Calculated properties

formula  symmetry  case  method  remark  result
La₅PSe₄  I4/mmm, #139  (100) facet, 8.5-Å-thick slab  DFT-PBEsol  -  specific surface energy 1.1 J m-2
SnGe7  P-4m2  neutral Ge vacancy (site 3 of 4), 32-atom cell, Ge-rich  rev-vdW-DF2  doubtful: it includes the strain energy of another functional's geometry  ΔEf 1.7 eV